Simulation summary

Task: estimate the mBJ result for GaN<sub>3</sub>ScY [P3m1, trigonal] (biaxial ε<sub>∥</sub> = -1.5%, (0001) plane).
Answer: electron effective mass 0.44 m0

Task: estimate the DFT-LDA result for rock-salt strontium selenide ([110] axis strained uniaxially by -1.6%) (remark: doubtful).
Answer: electron effective mass 0.34 m0

Q: What does r2SCAN meta-GGA give for AlBP<sub>2</sub> [P3m1, trigonal]?
A: The electron effective mass is 0.28 m0.

Q: What does GGA-PBEsol give for ordered Ga<sub>0.5</sub>Al<sub>0.5</sub>N [P4/nmm, tetragonal] (remark: doubtful)?
A: The electron effective mass is 0.32 m0.